Computed values

Compound & Symmetry & Case & Functional & Calculated lowest direct band-gap energy E$_{dir}$ [eV] & experiment \\
\hline
Y2GeO5 & Cmc21 & on the lattice of Bi2GeO5 & hybrid DFT (HSE06) & 4.445 & - \\
ZrPt2SSe5 & P3m1 & +2.25% uniaxial strain along [0001], other dimensions held & HISS+SOC & 1.332 & - \\
tetragonal BaCu$_{2}$S$_{2}$ & I4$_{1}$/amd & -1% biaxial strain parallel to (001) & HSE03 & 2.500 & unstrained BaCu2S2 (α, Pnma): band gap = 2.3 eV \\
MgGeAs2 & I-42d & on the lattice of MgSiAs2 & PBE0@PBE & 2.210 & - \\